InGa4As5 (R3m), Hg substituting for Ga (site 1 of 4), 1 in 16; SevenNet-l3i5 (machine-learned potential); substitution energy E_sub: 1.05 eV
barium zinc oxysulfide (Cmcm, no. 63), La_Ba, substitution level 1/8; vdW-DF-cx (remark: doubtful: it includes the strain energy of another functional's geometry); substitution energy E_sub: 0.94 eV
vacancy-ordered double perovskite cesium hafnium chloride, Te_Cl, substitution level 1/24; MACE-MPA-0 (machine-learned potential); substitution energy E_sub: 2.87 eV
Ge4SSe2Te (Pm), I substituting for Se (site 1 of 2), 1 in 8; rVV10; substitution energy E_sub: 0.49 eV
cuprous oxide (Pn-3m, no. 224), Ni_Cu, substitution level 1/16; GGA-PBEsol; substitution energy E_sub: 0.52 eV
CuZnAl4 (I422, no. 97), Li_Cu, substitution level 1/4; GGA-PBEsol (remark: doubtful: it includes the strain energy of another functional's geometry); substitution energy E_sub: 0.43 eV
TaNbC2 (R-3m, no. 166), W_Nb, substitution level 1/7; PET-OMat-S (machine-learned potential); substitution energy E_sub: 1.56 eV
layered perovskite potassium tetrafluoronickelate(II), Cr_Ni, substitution level 1/4; GGA-PBE; substitution energy E_sub: -1.86 eV
Sn3GeO8 (Immm, no. 71), Sb_Sn (site 1 of 2), substitution level 1/6; GGA-PBEsol (remark: doubtful); substitution energy E_sub: 1.29 eV
CuAlGe2P4 (I-4, no. 82), Si_Al, substitution level 1/4; PET-MAD-S 1.6 (machine-learned potential); substitution energy E_sub: 1.17 eV
Si2GeO6 (C2, no. 5), Ag_Ge, substitution level 1/4; GGA-PBE; substitution energy E_sub: 8.27 eV
CsRb3H4 (Pm-3m, no. 221), K_Cs, substitution level 1/4; GGA-PBEsol; substitution energy E_sub: -0.12 eV
KNa2BN2 (I4/mmm, no. 139), Pb_Na, substitution level 1/10; r²SCAN; substitution energy E_sub: 3.08 eV
WMo2SnTe8 (Pm, no. 6), Sb_Te (site 8 of 8), substitution level 1/16; vdW-DF-C09 (remark: doubtful: it includes the strain energy of another functional's geometry); substitution energy E_sub: 0.56 eV
TaNbP4 (Cm), Sn substituting for Nb, 1 in 6; GGA-PBE (remark: doubtful: it includes the strain energy of another functional's geometry); substitution energy E_sub: 4.44 eV
rhombohedral BiFeO3 (R3c), Cd substituting for Fe, 1 in 6; vdW-DF2 (remark: doubtful: it includes the strain energy of another functional's geometry); substitution energy E_sub: 1.63 eV
NiAs-type palladium antimonide, Pb_Sb, substitution level 1/16; PET-OMAD-S (machine-learned potential); substitution energy E_sub: 0.26 eV
GeSiO4 (P-421m), Ga substituting for Ge, 1 in 4; optB88-vdW (remark: doubtful: it includes the strain energy of another functional's geometry); substitution energy E_sub: 0.69 eV
Ti2TaNbRu4 (R-3m, no. 166), W_Nb, substitution level 1/4; PET-OMat-S (machine-learned potential); substitution energy E_sub: 1.01 eV
Pb2ZnO3 (P4mm, no. 99), Al_Zn (site 1 of 2), substitution level 1/4; PET-OMat-S (machine-learned potential) (remark: doubtful: it includes the strain energy of another functional's geometry); substitution energy E_sub: -1.78 eV
alpha-silicon nitride, Ge_Si (site 2 of 2), substitution level 1/12; r²SCAN (remark: doubtful: it includes the strain energy of another functional's geometry); substitution energy E_sub: 2.76 eV
ZrAgCu4 (F-43m, no. 216), W_Zr, substitution level 1/4; PET-OMAD-S (machine-learned potential); substitution energy E_sub: 3.19 eV
NbSiC2 (P6_3mc, no. 186), Al_Si, substitution level 1/8; RPBE (remark: doubtful: it includes the strain energy of another functional's geometry); substitution energy E_sub: -0.28 eV
gallium arsenide (P3m1, no. 156), C_As, substitution level 1/18; DFT-LDA; substitution energy E_sub: 2.43 eV
gamma-copper(I) iodide (F-43m, no. 216), Te_I, substitution level 1/16; r²SCAN; substitution energy E_sub: 0.61 eV
Sc4In3N7 (C2/m, no. 12), Sn_In (site 1 of 2), substitution level 1/6; GGA-PBEsol (remark: doubtful: it includes the strain energy of another functional's geometry); substitution energy E_sub: 0.81 eV
NbMo3C2N2 (P3m1, no. 156), B_C (next to 6 Mo), substitution level 1/8; r²SCAN; substitution energy E_sub: 0.32 eV
In2Ga2Se3Te (P3m1), I substituting for Se (site 3 of 3), 1 in 12; PET-OMAD-S+D3(BJ) (machine-learned potential); substitution energy E_sub: 0.39 eV
HfRu2IrO8 (Immm), N substituting for O (next to 1 Hf and 2 Ru), 1 in 16; GGA-PBEsol; substitution energy E_sub: 2.72 eV
Li2AgAl (F-43m), Zn substituting for Al, 1 in 8; PW91; substitution energy E_sub: 0.17 eV
HfZrO4 (P-4m2), Bi substituting for Zr, 1 in 4; rev-vdW-DF2 (remark: doubtful: it includes the strain energy of another functional's geometry); substitution energy E_sub: 8.21 eV
LiC (Immm, no. 71), Ga_C, substitution level 1/16; r²SCAN (remark: doubtful: it includes the strain energy of another functional's geometry); substitution energy E_sub: 3.97 eV